{"formula": "orthorhombic ScB₂C", "sg": "No. 51", "case": "N-on-C substitution, substitution level 1/8", "xc": "r2SCAN meta-GGA", "unit-cell parameter a [Å]": 5.879, "b-axis lattice constant [Å]": 3.218, "unit-cell edge length c [Å]": 4.089, "mean distance between the dopant and its 2 nearest neighbours [Å]": 1.469, "change in cell volume per atom [%]": -0.681}
{"formula": "hexagonal francium zinc arsenide FrZnAs", "sg": "No. 187", "case": "Ag-on-Zn substitution, substitution level 1/12", "xc": "r2SCAN meta-GGA", "unit-cell parameter a [Å]": 4.273, "unit-cell edge length c [Å]": 6.059, "mean distance between the dopant and its 3 nearest neighbours [Å]": 2.584, "change in cell volume per atom [%]": 0.656}
{"formula": "CdZn5S2Se4", "sg": "P1", "case": "Fe substituting for Zn (site 5 of 5), 1 in 10", "xc": "r2SCAN meta-GGA", "unit-cell parameter a [Å]": 3.992, "b-axis lattice constant [Å]": 6.940, "unit-cell edge length c [Å]": 10.55, "mean distance between the dopant and its 4 nearest neighbours [Å]": 2.433, "change in cell volume per atom [%]": 0.100}
{"formula": "V2Ru3", "sg": "I4/mmm", "case": "Zr substituting for V, 1 in 10", "xc": "r2SCAN meta-GGA", "unit-cell parameter a [Å]": 3.016, "unit-cell edge length c [Å]": 15.28, "mean distance between the dopant and its 8 nearest neighbours [Å]": 2.675, "change in cell volume per atom [%]": 2.333}
{"formula": "monoclinic Pd-Ni-Cu compound PdNi₄Cu₃", "sg": "No. 13", "case": "Au-on-Cu substitution (site 1 of 2), substitution level 1/12", "xc": "r2SCAN meta-GGA", "unit-cell parameter a [Å]": 4.382, "b-axis lattice constant [Å]": 5.174, "unit-cell edge length c [Å]": 8.415, "mean distance between the dopant and its 12 nearest neighbours [Å]": 2.607, "change in cell volume per atom [%]": 1.955}
{"formula": "trigonal magnesium cadmium zinc sulfide MgCdZn₄S₆", "sg": "No. 156", "xc": "r2SCAN meta-GGA", "unit-cell parameter a [Å]": 3.890, "unit-cell edge length c [Å]": 19.21}
{"formula": "HfSnTe4", "sg": "P3m1", "xc": "r2SCAN+D3(BJ)", "unit-cell parameter a [Å]": 4.040, "unit-cell edge length c [Å]": 13.67}
{"formula": "HoMn2Si2", "sg": "I4/mmm", "case": "Ge substituting for Si, 25% Ge", "xc": "DFT (PBEsol)", "unit-cell parameter a [Å]": 3.861, "unit-cell edge length c [Å]": 10.24, "mean distance between the dopant and its 5 nearest neighbours [Å]": 2.405, "change in cell volume per atom [%]": 1.742}
{"formula": "monoclinic yttrium scandium indium nitride YSc₃In₂N₆", "sg": "No. 5", "case": "Si-on-N substitution (site 1 of 3), substitution level 1/18", "xc": "r2SCAN meta-GGA", "unit-cell parameter a [Å]": 5.778, "b-axis lattice constant [Å]": 10.06, "unit-cell edge length c [Å]": 5.674, "mean distance between the dopant and its 6 nearest neighbours [Å]": 2.554, "change in cell volume per atom [%]": 4.718}
{"formula": "LaCuO3", "sg": "R-3c", "case": "Mg substituting for La, 12.5% Mg", "xc": "r2SCAN meta-GGA", "unit-cell parameter a [Å]": 5.448, "unit-cell edge length c [Å]": 13.19, "mean distance between the dopant and its 9 nearest neighbours [Å]": 2.494, "change in cell volume per atom [%]": -1.329}
{"formula": "tetragonal scandium zirconium telluride ScZrTe", "sg": "No. 129", "case": "W-on-Sc substitution, substitution level 1/8", "xc": "r2SCAN meta-GGA", "unit-cell parameter a [Å]": 4.137, "unit-cell edge length c [Å]": 7.999, "mean distance between the dopant and its 5 nearest neighbours [Å]": 2.891, "change in cell volume per atom [%]": 0.190}
{"formula": "tetragonal gadolinium platinum germanide GdPt₂Ge₂", "sg": "No. 129", "xc": "DFT (PBEsol)", "unit-cell parameter a [Å]": 4.265, "unit-cell edge length c [Å]": 10.05}
{"formula": "orthorhombic tin lead sulfide SnPbS₂", "sg": "No. 47", "xc": "r2SCAN meta-GGA", "unit-cell parameter a [Å]": 4.167, "b-axis lattice constant [Å]": 5.896, "unit-cell edge length c [Å]": 12.52}
{"formula": "monoclinic niobium titanium carbide Nb₂Ti₃C₅", "sg": "No. 12", "xc": "r2SCAN meta-GGA", "unit-cell parameter a [Å]": 10.31, "b-axis lattice constant [Å]": 3.110, "unit-cell edge length c [Å]": 7.610, "density ρ [g/cm³]": 6.096, "mean nearest-neighbour distance [Å]": 2.160, "β (conventional cell) [°]": 119.6}
{"formula": "orthorhombic Rb₂PdF₂Cl₂", "sg": "No. 25", "case": "Cs-on-Rb substitution (site 2 of 2), substitution level 1/8", "xc": "r2SCAN meta-GGA", "unit-cell parameter a [Å]": 3.967, "b-axis lattice constant [Å]": 6.845, "unit-cell edge length c [Å]": 6.754, "mean distance between the dopant and its 4 nearest neighbours [Å]": 3.028, "change in cell volume per atom [%]": 1.715}
{"formula": "modified spinel zinc silicate", "case": "Cu-on-Zn substitution (site 2 of 3), substitution level 1/8", "xc": "HSE06 hybrid DFT", "unit-cell parameter a [Å]": 5.789, "b-axis lattice constant [Å]": 11.53, "unit-cell edge length c [Å]": 8.300, "mean distance between the dopant and its 6 nearest neighbours [Å]": 2.100, "change in cell volume per atom [%]": -0.421}
{"formula": "tetragonal Ca-Mg-Y compound CaMg₅Y₄", "sg": "No. 123", "xc": "r2SCAN meta-GGA", "unit-cell parameter a [Å]": 3.836, "unit-cell edge length c [Å]": 19.30}
{"formula": "monoclinic ordered Sn₀.₃₇₅Ge₀.₆₂₅", "sg": "No. 8", "xc": "r2SCAN meta-GGA", "unit-cell parameter a [Å]": 15.81, "b-axis lattice constant [Å]": 4.240, "unit-cell edge length c [Å]": 7.345}
{"formula": "cubic Mg-Sc compound Mg₇Sc", "sg": "No. 225", "xc": "r2SCAN meta-GGA", "unit-cell parameter a [Å]": 9.036}
{"formula": "Sc4O", "sg": "C2/c", "xc": "r2SCAN meta-GGA", "unit-cell parameter a [Å]": 6.474, "b-axis lattice constant [Å]": 11.53, "unit-cell edge length c [Å]": 5.201}
{"formula": "rhombohedral ordered Sn₀.₀₆₂₅Ge₀.₅₆₂₅Si₀.₃₇₅", "sg": "No. 160", "xc": "r2SCAN meta-GGA", "unit-cell parameter a [Å]": 3.986, "unit-cell edge length c [Å]": 78.27}
{"formula": "trigonal titanium bismuth nitride Ti₆Bi₂N", "sg": "No. 164", "xc": "r2SCAN meta-GGA", "unit-cell parameter a [Å]": 5.973, "unit-cell edge length c [Å]": 4.879, "density ρ [g/cm³]": 7.923, "mean nearest-neighbour distance [Å]": 2.281, "shortest interatomic distance d_min [Å]": 2.079}
{"formula": "hexagonal Nb₅BSi₃", "sg": "No. 193", "case": "Ga-on-B substitution, substitution level 1/4", "xc": "r2SCAN meta-GGA", "unit-cell parameter a [Å]": 7.679, "unit-cell edge length c [Å]": 5.301, "mean distance between the dopant and its 6 nearest neighbours [Å]": 2.500, "change in cell volume per atom [%]": 1.885}
{"formula": "orthorhombic ordered PbS₀.₅Se₀.₅", "sg": "No. 47", "xc": "r2SCAN meta-GGA", "unit-cell parameter a [Å]": 4.290, "b-axis lattice constant [Å]": 6.097, "unit-cell edge length c [Å]": 12.88}
{"formula": "Ni4Al", "sg": "Imma", "xc": "DFT (PBEsol)", "unit-cell parameter a [Å]": 3.793, "b-axis lattice constant [Å]": 4.855, "unit-cell edge length c [Å]": 11.86, "density ρ [g/cm³]": 7.960, "mean nearest-neighbour distance [Å]": 2.349, "shortest interatomic distance d_min [Å]": 2.275}
{"formula": "monazite-type LaAsO4", "sg": "P21/c", "case": "Si substituting for As, 1 in 4", "xc": "HSE06 hybrid DFT", "unit-cell parameter a [Å]": 6.778, "b-axis lattice constant [Å]": 7.194, "unit-cell edge length c [Å]": 8.505, "mean distance between the dopant and its 4 nearest neighbours [Å]": 1.635, "change in cell volume per atom [%]": -0.352}
{"formula": "tetragonal calcium manganese palladium phosphide Ca₂MnPd₇P₃", "sg": "No. 119", "xc": "DFT (PBEsol)", "unit-cell parameter a [Å]": 4.043, "unit-cell edge length c [Å]": 26.06}
{"formula": "monoclinic AsOF", "sg": "No. 9", "case": "Ge-on-As substitution, substitution level 1/12", "xc": "r2SCAN+rVV10", "unit-cell parameter a [Å]": 4.524, "b-axis lattice constant [Å]": 9.242, "unit-cell edge length c [Å]": 4.564, "mean distance between the dopant and its 3 nearest neighbours [Å]": 1.780, "change in cell volume per atom [%]": 0.135}
{"formula": "tetragonal Ba-Mg-Ag-In compound BaMg₂AgIn", "sg": "No. 107", "xc": "r2SCAN meta-GGA", "unit-cell parameter a [Å]": 4.723, "unit-cell edge length c [Å]": 12.73}
{"formula": "tetragonal cobalt niobium germanide CoNbGe₂", "sg": "No. 129", "xc": "r2SCAN meta-GGA", "unit-cell parameter a [Å]": 3.685, "unit-cell edge length c [Å]": 8.654, "density ρ [g/cm³]": 8.397, "mean nearest-neighbour distance [Å]": 2.500, "shortest interatomic distance d_min [Å]": 2.330}
{"formula": "trigonal ZrPt₂S₂Te₄", "sg": "No. 156", "xc": "r2SCAN+rVV10", "unit-cell parameter a [Å]": 3.846, "unit-cell edge length c [Å]": 17.07}
{"formula": "triclinic ordered GaAs₀.₅Sb₀.₅", "sg": "No. 1", "xc": "r2SCAN meta-GGA", "unit-cell parameter a [Å]": 4.174, "b-axis lattice constant [Å]": 7.216, "unit-cell edge length c [Å]": 7.231}